Calculated properties

OH/H-terminated Si(100)-(2×1) (one of each per dimer, all OH on the same side of the dimer row), C atom (in C2H6Ga; bonded to 3 H and Ga; one of 2 alike) of the adsorbed product of the step O-H* + GaMe3 → O-GaMe2* + CH4, adsorbed at an areal density of 0.85/nm² by r2SCAN+rVV10 (remark: the surface is metastable, as it has a lower form; the product may have lower forms) => interatomic distance between bonded C and H atoms 1.09 Å, interatomic distance between bonded C and Ga atoms 1.94 Å, height z (z = 0 at the top heavy atom of the adsorbate-free surface) 1.7 Å
initially bare Cu(100), after adsorbing 1.0 F per nm², 1.01 nm² cell by r2SCAN+rVV10 (remark: this method missed its lab check on level shifts) => WF 4.89 eV, Φ(modified) − Φ(unmodified) 0.30 eV
amorphous In-Zn-O with In:Zn = 1:2, O atom (bonded to 4 In; 2.73 Å from the defect) at interstitial H (charge -1; as a hydroxyl; nearest metals Zn at 2.4 Å, Zn at 2.4 Å, In at 2.6 Å, In at 2.7 Å and Zn at 2.7 Å) by LAK on r2SCAN geometries (remark: such values missed their lab check; a learned potential made the glass; it may ionize in a larger cell; metals trap two of the electrons, and in HSE06 such forms are almost never as stable as charge +1; includes a lasting rearrangement of the glass) => oxygen-17 quadrupolar coupling C_Q -3.13 MHz
INT2 for W–O bond cleavage in WO2(OH)-OWO2OH (WO3 cluster model) by aqueous H2PO4⁻, 3 further explicit waters, etchant at 1 mol/L, a path on which the metal first binds the new group; at this point: with the bond whole and a new group other than water on the metal by ωB97M-V/SMD//B3LYP-D4 => W–O(leaving group) Wiberg bond index 0.86, intrinsic atomic orbital (IAO) charge on the W center 2.05 e, leaving-oxygen IAO charge -0.81 e
single interstitial Co atom in a-Y2O3, charge state q = +1, arithmetic mean over cells by DFT-r2SCAN (remark: a learned potential made the glass) => Bader charge of Co at the migration saddle point 0.65 e, total spin moment at the transition state (TS) of the hop 2 μB, nearest-neighbor distance of Co at the transition state of migration 1.85 Å, E_strain of the glass (transition state of migration) 2.05 eV
P63mc phase of InN incorporating 2.0×10²¹ O atoms per cm³ in place of 6.25% of its N atoms, periodic charge-neutral doping, pristine r2SCAN lattice constants, SOC not included by DFT-r2SCAN (remark: the same calculation in HSE06 missed its lab check) => EF − EV 1.929 eV, absorption-edge blueshift 2.128 eV, optical effective mass of the conduction electrons 0.576 m_0, ħω_p 2.19 eV
OH-terminated m-HfO2(-111) (terminal OH: 2.3 nm⁻², bridging OH: 2.3 nm⁻²), surface Hf atom (bonded to 6 O, and to O of the adsorbate; 1.9 Å below the adsorbate-free surface's top heavy atom; one of 2 alike) beside the adsorbed product of the step Fe(CO)5 → Fe(CO)4* + CO, adsorbed at an areal density of 0.76/nm² by r2SCAN ΔSCF on r2SCAN+rVV10 geometries (remark: its lab check passed, but had no case like this; the product may have lower forms; less sure for a transition metal in a compound) => Hf 4f7/2 BE shift from the substrate line (initial-state part only) 0.14 eV
rhombohedral barium metatitanate, Ti-site Pt by DFT-HSE06 (remark: spin-orbit coupling matters here, and is left out; less sure for a partly filled d or f shell; a charge may not be stable; the host's gap is unsure) => (+/2+) double donor level above the valence band 0.72 eV, (+/2+) double donor level below the conduction band 3.44 eV, (0/+) donor level above the valence band 0.86 eV, (0/+) donor level below the conduction band 3.30 eV, (-/0) acceptor level above the valence band 2.90 eV, (-/0) acceptor level below the conduction band 1.26 eV
NH3* → NH2* + H* step on ruthenium(10-15) carrying 1.2 preadsorbed 1,3-cyclohexadiene (chd) molecules per nm², 1.69 nm² cell, chd: 1,3-cyclohexadiene by r2SCAN+rVV10//rev-vdW-DF2 (remark: the same calculation in rev-vdW-DF2 missed its lab check on clean surfaces' barriers; the clean surface's cell may differ in width) => TS energy shift, covered minus clean surface, gas-referenced 0.36 eV
β-Si3N4(0001) surface with 6.0 NH2 and 6.0 NH groups per nm², N atom (in Cl5H5HfN3Si2; bonded to 2 H, Si and Hf; donating an H bond to Cl) of the adsorbed product of the step Hf-N-H* + Si2Cl6 → Hf-N-Si(SiCl3)Cl2* + HCl (earlier: HfCl4 binds at N-H and loses Cl as HCl, then NH3 replaces the grafted group's Cl with NH2, releasing HCl (three times); SiCl3 = trichlorosilyl), adsorbed at an areal density of 0.67/nm² by PBEsol ΔSCF on r2SCAN+rVV10 geometries (remark: not checked against measurements; the product may have lower forms) => XPS chemical shift of N 1s vs. N bonded to 3 H in NH3(g) -3.46 eV
α-cristobalite SiO2(101) with 4.9 Si-CH3 per nm², etch step (*O)3Si(CH3) + HF(g) + NH3(g) → (*O)2SiF(CH3) + *OH + NH3(g) (HF breaking the Si-O back bond, with NH3 as the proton's relay), 1.63 nm² cell by HSE06-D3(BJ)//r2SCAN+rVV10 with a ωB97M-V cluster correction (remark: not checked against measurements; a better way to the gas may need less) => desorption energy of the gas-phase product 0.16 eV
substoichiometric polar Pca2_1 Hf0.5Zr0.5O2 with uncompensated oxygen vacancies occupying 3.12% of the O sublattice, (001) layer biaxially strained by -2%, one Hf16Zr16O62 quasirandom cell, no configurational averaging by DFT-r2SCAN (remark: not checked against measurements) => computed bandgap (counting any defect levels) 1.77 eV
gaseous AcOEt, name: ethyl acetate by binary-encounter-Bethe (BEB) theory on G0W0 levels//ωB97X-D3(BJ) (remark: not checked against measurements) => incident electron energy at maximum ionization cross section 83 eV
hydroxylated monoclinic ZrO2(-111), with 4.5 bridging OH per nm², C atom (bonded to H, 2 C and Co; one of 5 alike) of intact adsorbed CoCp(CO)2, coverage 0.75 per nm² by HSE06 ΔSCF on r2SCAN+rVV10 geometries (remark: not checked against measurements) => core-level C 1s binding-energy shift (relative to C bonded to H, 2 C and Co in gaseous CoCp(CO)2) -0.50 eV
the gas-phase ligand exchange ZrH3Cl + SiH4 → ZrH4 + SiH3Cl by r2SCAN-D4//ωB97X-D3(BJ) (remark: not checked against measurements) => heat of reaction ΔH at 298 K 143.5 kJ mol⁻¹
reaction SiH4* → SiH3* + H* on Si-terminated PtSi(011) (axes b < a < c) precovered with 5.7 F per nm², cell cross-section 1.58 nm^2 by harmonic transition-state theory on RPBE//rev-vdW-DF2 (remark: the surface itself rearranges; the layer rearranges into a lower form than its reference; it may split as it lands; the layer has a lower arrangement that the search missed; counts from the reactant's rearranged layer; the reactant is unbound in this method, so this means little) => lg(k_fwd/s⁻¹) at 200 °C 3.2, lg(k_fwd/s⁻¹) at 300 °C 4.6, lg(k_fwd/s⁻¹) at 400 °C 5.6
Al2O3 on the cation-terminated In0.5Ga0.5As(001) surface, As atom (bonded to 1 Si at 2.52 Å, 1 Ga at 2.59 Å and 2 In at 2.63 to 2.67 Å; bonded to the added Si; 1.9 Å into the In0.5Ga0.5As from the interface) at a Ga dangling bond (backed by two As and one O) with Si in place of the Ga (charge +1; spin moment 1 μB; 0.5 Å into the In0.5Ga0.5As from the interface) in a stack by PBEsol ΔSCF on HSE06 geometries (remark: atoms' shifts narrowly missed their lab check; one small model of the interface; the alloy is an ordered stand-in; the defect has rebonded away from its first site) => ΔEB^initial(As 3d) vs. the same atom without the defect 0.52 eV, final-state term of ΔEB(As 3d) relative to the same atom in the defect-free model -0.16 eV
amorphous In-Ga oxide (In:Ga = 3:1), O atom (neighbours Ga at 1.90 Å (which has 6 O), In at 2.11 Å (5 O), In at 2.18 Å (6 O)), defect-free, quenched sample 7, 1 eV broadening, energy scale calibrated to ZnO's measured peak by r2SCAN with a full core hole (remark: such values missed their lab check; a learned potential made the glass) => O K-edge onset energy (σ = 0.25 Mb) 531.54 eV, intensity-weighted mean energy of the O K-edge absorption (528–548 eV) 538.33 eV, O K-edge NEXAFS peak position (1st of 3) 533.5 eV, O K-edge XAS peak position (peak 2 of 3) 538.2 eV, E_peak (O K-edge absorption, peak 3 of 3) 540.5 eV
InGaZnO4 in a low-density amorphous state at 5.24 g/cm³, Ga atom (bonded to 4 O; 2.87 Å from the defect) at interstitial H (charge +1; as a hydroxyl; nearest metals Ga at 2.4 Å, In at 2.6 Å, Zn at 2.7 Å, Ga at 2.9 Å and Zn at 3.4 Å) by DFT-r2SCAN (remark: not checked against measurements; a learned potential made the glass; without the cell's charged background, about 0.2 eV higher per unit of positive charge; with the core hole its sign may differ) => initial-state Ga 1s core-level binding energy shift relative to the Ga average in the defect-free film 0.23 eV, initial-state contribution to the Ga 1s binding energy shift, referenced to the same atom with no defect present 0.20 eV
bixbyite In2O3 (Ia-3), Ir on In's site, S6-symmetric In site, charge +1, 1 unpaired electron, no free-carrier scattering, 1e20 defects/cm³ by HSE06 (partly with r2SCAN force constants) + T-matrix and Boltzmann transport (remark: the same calculation in r2SCAN missed its lab check on dopants that give free carriers; the defect's scattering is probably a little low; leaves out scattering by the defect's spin or reorientation) => lattice thermal conductivity κL at room temperature including only the force-constant perturbation of the defect 12.3 W/mK
gaseous Te(OH)2, name: dihydroxotellurium by binary-encounter-Bethe (BEB) theory on G0W0 levels//ωB97X-D3(BJ) (remark: this method missed its lab check) => peak value of the total electron ionisation cross-section Q_ion 9.07 Å²
decomposition of NH3* to NH2* + H* over Mo(321) in the presence of coadsorbed cyclopentadienyl (Cp) at 2.4 nm⁻², cell cross-section 1.67 nm^2 by harmonic transition-state theory on optB88-vdW//rev-vdW-DF2 (remark: the same calculation in rev-vdW-DF2 missed its lab check on clean surfaces' barriers; the layer rearranges into a lower form than its reference; the layer has a lower arrangement that the search missed) => log10 of the reverse rate constant in s⁻¹ at 300 °C, per site at unit coverages -5.4
water-induced Al–N bond scission in aqueous Al(OH)2(H2O)-NHAl(OH)2(H2O) (a molecular model of AlN), hydrolysis in pure water, 3 additional explicit water molecules by ωB97M-V/C-PCM//B3LYP-D4 (remark: this method missed its lab check; includes the metal's uptake of water; the metal may hold too few waters; forms with a further bridge, which can be much lower, were left out) => Gibbs free energy of activation for Al–N bond cleavage at 25 °C relative to the separated reactants 29.6 kJ mol⁻¹
reaction Mo(PF3)* → Mo* + PF3* on Mo/Si-terminated tetragonal MoSi2(110) by harmonic transition-state theory on rev-vdW-DF2 (remark: this method missed its lab check on barriers; the saddle has no imaginary mode on a rigid slab) => log10 of the reverse rate constant in s⁻¹ at 300 °C, per site at unit coverages 11.4
zirconium(III) nitride (ZrN) (Fm-3m, #225), pure shear stress on the (111) plane in the [-1-12] direction by DFT-r2SCAN (remark: past the first instability in r2SCAN) => length of the most stretched Zr–N bond at 21% shear strain 2.521 Å, length of the most stretched Zr–N bond at 22.8% shear strain 2.549 Å, length of the most stretched Zr–N bond at 24.5% shear strain 2.576 Å, length of the most stretched Zr–N bond at 26.2% shear strain 2.606 Å, length of the most stretched Zr–N bond at 28% shear strain 2.638 Å
bare Ir(111), ordered monolayer of the amine C18H39N (R-NH2 → RNH2*, R = octadecyl), 5.24 molecules per nm², 1 per cell by BEEF-vdW on rev-vdW-DF2 geometries (remark: this kind of calculation missed its lab check; such changes were mostly too negative) => ΔWF upon coating -3.60 eV
amorphous In-Ga-Zn oxide (In:Ga:Zn = 3:1:2), Ga atom (bonded to 4 O; to 5 O without the defect; 1.96 Å from the defect) at an O vacancy (charge +2; the missing O was bonded to 2 In, 1 Ga and 1 Zn; nearest metals In at 1.9 Å, Ga at 2.0 Å, In at 2.6 Å, In at 2.9 Å and Zn at 3.2 Å) by HSE06 on r2SCAN geometries (remark: such values missed their lab check; a learned potential made the glass; includes a lasting rearrangement of the glass) => C_Q (e²qQ/h) of ⁷¹Ga 20.4 MHz
aqueous-phase reaction Al(OH)2(H2O)-NHAl(OH)2(H2O) + H2O2 breaking the Al-N bond but not the O-O bond of H2O2 (cluster model of AlN), microsolvated by 3 extra waters, 1 mol/L etchant, metal binds the entering ligand first by ωB97M-V/SMD//B3LYP-D4 (remark: this method missed its lab check; the metal has fewer neighbors than in many solids, so may react far more easily than its film; the metal may hold too few waters; ωB97M-V's barriers on metals are below measured ones; forms with a further bridge, which can be much lower, were left out) => contribution of the gas-phase electronic energy to Δ‡G at T = 25 °C 74.4 kJ mol⁻¹, continuum solvation correction ΔΔG_solv to the free-energy barrier at 25 °C 6.3 kJ mol⁻¹, zero-point component ΔE_ZPE of the Gibbs activation energy at 25 °C -12.7 kJ mol⁻¹, finite-temperature enthalpy correction to the Gibbs free energy barrier (without ZPVE) at 25 °C 0.4 kJ mol⁻¹, entropic contribution (−TΔS‡) to the Gibbs free energy of activation at 25 °C -1.1 kJ mol⁻¹
gas-phase conversion of Al(CH3O)2Cl to Al(CH3O)3 via protonolysis by CH3OH with release of HCl by collision-limit rate theory on CCSD(T)//ωB97X-D3(BJ) (remark: the same calculation in ωB97M-V missed its lab check on rates; no saddle was found, and the real rate may be far lower) => log10 of the upper-bound bimolecular rate constant in cm³/(molecule·s) at 100 °C (high-pressure limit) -13.7, log10 of the upper-bound bimolecular rate constant in cm³/(molecule·s) at 200 °C (high-pressure limit) -13.0, log10 of the upper-bound bimolecular rate constant in cm³/(molecule·s) at 300 °C (high-pressure limit) -12.6, log10 of the upper-bound bimolecular rate constant in cm³/(molecule·s) at 400 °C (high-pressure limit) -12.3
hafnon (hafnium(IV) silicate), H in an interstitial position paired with Hf-site Ti, charge 0, spin 1/2, about C1 symmetry, nucleus: O with 1 Si at 1.62 Å, 1 Hf at 2.11 Å and 1 Ti at 2.17 Å, 2.17 Å from the atom with the most spin by DD-PBE0 on HSE06 geometries (remark: the sign means little, as η is near 1) => ¹⁷O nuclear quadrupole coupling e²Qq/h -2.98 MHz
Al2La (Fd-3m, #227), chemical (antisite) disorder, long-range atomic order 0.01, ordered limit 1, random limit 0 by DFT-PBEsol (remark: the lattice partly rebuilt itself on relaxing; a cell changed shape, which a film might not allow; not fully relaxed) => g(EF), electronic density of states per atom at the Fermi level 0.63 states/(eV atom), total energy per atom referenced to the perfect lattice 0.254 eV atom⁻¹
polar Pca2₁ HfO2 containing Nd on 6.25% of cation sites together with compensating O-site vacancies on 1.56% of O sites, (001) film, 0% biaxial strain, Hf30Nd2O63 SQS cell, homogeneous polarization switching via the tetragonal phase by DFT (LDA) (remark: not checked against measurements; the tetragonal structure is distorted) => ferroelectric switching barrier 64.8 meV per formula unit, ΔE(reversed − initial), same dopant site occupancy 32.1 meV per formula unit, spontaneous polarization Ps (half the switched charge along c) 50.8 μC cm⁻²